1. Ag3 S1 Te2 in Cmcm: r2SCAN+rVV10 optical dielectric constant (real part, 633 nm) 6.1, imaginary part of the dielectric function at 633 nm 5.3
2. Bi1 Ho1 Rb2 S4 in P2/m: r2SCAN+rVV10 effective mass of holes in the a direction 0.33 m_e, hole effective mass along the b axis 2.1 m_e, hole effective mass perpendicular to the ab plane 3.6 m_e
3. K2Cu3MgF12 in R-3m: r2SCAN V/N 14.3 Å³ per atom
4. Au2 Ba2 Pd1 in C2/m: r2SCAN electronic DOS at the Fermi energy 0.47 per eV per atom
5. C4H14Cl4CuN2 in P21/c: r2SCAN+rVV10 average electron effective mass 7.00 m_e
6. Ag2 Mg5 Sr1 in Immm: r2SCAN principal EFG component Vzz at the Sr site 4.82 ×10²¹ V/m², (Vxx − Vyy)/Vzz at the Sr site 0.03, Sr quadrupolar coupling magnitude 35.6 MHz, Sr NQR frequency ν_NQR (highest line) 5.93 MHz, principal EFG component Vzz at the Ag site -2.60 ×10²¹ V/m², (Vxx − Vyy)/Vzz at the Ag site 0.27
7. Br5 La1 Ra1 in C2/c: HSE06 calculated smallest direct gap 4.52 eV, calculated band gap with SOC 4.43 eV, calculated direct gap Eg,dir with spin-orbit coupling included 4.43 eV
8. Cu4 Pt3 Ti2 in C2/m: r2SCAN calculated band gap with SOC 0.00 eV
9. Ag1 Ba2 Cu1 in Pmc2_1: r2SCAN optical dielectric constant (real part, 633 nm) -6.9, imaginary part of the dielectric function at 633 nm 11
10. Co1 Ga2 S4 in I-4: r2SCAN valence-band separation Ev1 − Ev2 within the VBM spin channel 0.07 eV
11. Fe1 Mn1 Ni1 Sn1 in F-43m: r2SCAN V/N 13.7 Å³ per atom
12. Br6 In2 Sn1 Sr1 in R3: r2SCAN+rVV10 average electron effective mass 1.20 m_e
13. Al5 As3 Se3 in Pmm2: r2SCAN electron density-of-states effective mass 0.58 m_e, Nc at 300 K 1.1e+19 cm^-3, gap to the next-higher conduction band 0.02 eV, effective mass (holes) 1.1 m_e, mdh* 2.6 m_e, effective valence band density of states (300 K) 1e+20 cm^-3
14. Ga6 Rh4 Sr1 in P-6m2: r2SCAN plasma frequency ωp 4.06 eV, Fermi-surface rms average of vF 4.68 ×10⁵ m/s, ρλ 15.8 ×10⁻¹⁶ Ω m², lowest Drude plasma frequency 3.18 eV, maximum plasma energy ħω_p 5.40 eV, best-axis ρλ 9.99 ×10⁻¹⁶ Ω m²
15. Au1 In3 Ir2 Y3 in P-62m: r2SCAN Au–In nearest-neighbor distance 2.82 Å, Ir–In nearest-neighbor distance 2.83 Å, Y–Ir nearest-neighbor distance 3.01 Å
16. ZrGe2F8 in C2/m: HSE06 calculated smallest direct gap 5.77 eV, calculated band gap with SOC 5.64 eV
17. Ge4 La2 Ni1 Pd3 in P-4m2: r2SCAN (remark: metallic, and in good metals electrons carry most of the heat) B/G 3.34, longitudinal wave velocity 4.46 km/s, transverse elastic wave velocity vt 2.06 km/s, average sound velocity 2.32 km/s, ΘD 259 K, minimum lattice thermal conductivity 0.67 W/m-K
18. K4 Mo1 O12 U3 in I4/mmm: r2SCAN+U hole eff. mass (ab plane) 45 m_e, mh* along c 37 m_e
19. Mn8 Nb3 Ta1 in P1: r2SCAN ρλ product along the least favorable axis 30.0 ×10⁻¹⁶ Ω m², degree of spin polarization of the current -1 %
20. Al1 Ir1 V6 in Pm-3: r2SCAN modulus of rigidity (G) 98.6 GPa, tensile modulus 257 GPa, Poisson ratio (ν) 0.30, theoretical density 8.08 g/cc, bulk modulus B 215 GPa, universal elastic anisotropy index 0.17
21. Ag2 Ca4 Ge1 in R-3m: r2SCAN hyperbolic spectral bandwidth Δ(ħω) 0.00 eV, interband ε2 averaged over 800–2500 nm 29
22. Ga1 Ge2 La1 O7 in P2_1/c: r2SCAN Ga quadrupolar coupling magnitude 18.5 MHz, Ga NQR frequency ν_NQR (highest line) 10.3 MHz
23. Al1 Ni1 Ru1 Sc1 in Pmmm: r2SCAN color coordinate L* 77, colour parameter a* 1, b* coordinate in CIELAB colour space 11, C*ab 11
24. Al5 Si1 in Cmmm: r2SCAN (remark: metallic, and in good metals electrons carry most of the heat) Wiedemann–Franz electronic thermal conductivity at 300 K 150 W/m-K, B/G 2.91, longitudinal wave velocity 6.78 km/s, transverse elastic wave velocity vt 3.29 km/s, average sound velocity 3.70 km/s, ΘD 442 K, minimum lattice thermal conductivity 1.2 W/m-K